r2SCAN meta-GGA gives Si hopping between interstitial positions in YAG [Ia-3d, no. 230] (garnet, q=+2) (remark: 1 of the search's elastic bands or relaxations gave no result, which could hide a lower path; In r2SCAN a form with the displaced host atom further from the guest, or the host further rearranged, lies up to 0.4 eV below the lowest compact form) a ΔEm for 3D migration of 1.29 eV.

r²SCAN+rVV10 with HSE06 band edges predicts that a K-for-Ba substitution in Mg2BaSb2 [P-3m1, no. 164] (in the growth environment that most promotes this defect) has a formation energy in the 0 charge state with the Fermi level at the valence band maximum of 0.51 eV and a formation energy in the -1 charge state with the Fermi level at the valence band maximum of 0.54 eV.

r²SCAN with HSE06 band edges predicts that a Ge antisite on the Li site in trirutile lithium hexafluorogermanate (remark: further charges may be stable) has a transition level (3+/+) above Ev of 3.44 eV and a transition level (3+/+) below Ec of 5.37 eV.

r²SCAN+rVV10 predicts that the (30-1) surface plane of Zn2Cd2Te3Se [C2, no. 5] (outermost layer ZnTe, subsurface Cd2TeSe) has a specific surface energy of 0.4 J/m².

r²SCAN+rVV10 predicts that the (01-12) surface plane of Sb3Se4 [R-3m, no. 166] (outermost layer Se, subsurface Se and Sb) has a specific surface energy of 0.3 J/m².

r2SCAN meta-GGA gives the (010) surface plane of Ni2SrSi [Pmmn, no. 59] (outermost layer Ni, subsurface SrSi) a WF of 3.5 eV.

HSE06 hybrid DFT predicts that a vacancy on the O sublattice in C10H8Dy2N4O14S [C2/c, no. 15] (8f (0.24, 0.4, 0.68)) (remark: further charges may be stable; 4f levels left out) has a transition level (2+/0) above Ev of 1.86 eV and a transition level (2+/0) below Ec of 2.65 eV.

r2SCAN meta-GGA predicts that the (100) surface of Sr3Cu3(PO4)4 [C2/c] (ending in Cu over O, from the bulk band edges) has an ionization energy of 6.1 eV.

HSE06 hybrid DFT predicts that the (001) surface of SrGe2B2O8 [Pnma] (ending in SrO3 over 2 B, from the bulk band edges) has an E_vac − E_CBM of 2.1 eV.

r2SCAN meta-GGA predicts that the (100) surface plane of Gd3ONSe2 [C2/m, no. 12] (outermost layer Se, subsurface Gd, from the bulk band edges) has an E_vac − E_CBM of 4.3 eV.

r2SCAN meta-GGA gives the (001) surface of MgHgSi2As4 [I-4] (ending in half a plane of As over MgSi, from the bulk band edges) an ionization energy of 5.5 eV.

HSE06 hybrid DFT predicts that a chemically disordered alloy of CaSn0.75Zr0.25O3 [Pnma, no. 62] has a band gap from the valence band maximum to the conduction band edge near k = (0, 0.28, 0) of 5.07 eV.